Computed values

[r²SCAN+rVV10] Mn2Rh2CoIrSi2 in P-4m2, #115 (remark: doubtful: it includes the strain energy of another functional's geometry): energy of mixing from MnRhCoSi and MnRhIrSi in the F-43m structure = -2.067 meV/atom